We ran PBE+D3(BJ) on ordered WSe1.25Te0.75 (P3m1) (uniaxial strain ε = -1% along [1-100]) and found that its harmonic mean of the directional hole effective masses is 1.044 m_0, its energy difference ΔE with respect to the unstrained lattice is 1.287 meV/atom and its tension-positive uniaxial stress is -1.823 GPa.
We ran rSCAN on In6AlGaS8 (Amm2) and found that its harmonic mean of the directional hole effective masses is 0.571 m_0.
We ran PBEsol+U on BaSrTi2O6 (R3m) (-2% biaxial strain in the (0001) plane) (remark: doubtful) and found that its harmonic mean of the directional hole effective masses is 1.135 m_0.
We ran PBE+D3(BJ) on SmSI-type HfNCl and found that its harmonic mean of the directional hole effective masses is 1.004 m_0.